Calculated properties

- CuIn3NiPdY3 [P-6, No. 174]: PBEsol (remark: without LO-TO splitting) top zone-centre optical mode 197 1/cm
- Au5FePdPt [Pmm2, No. 25]: MS-PBEl (remark: not the ground state) theoretical energy band gap 0.00 eV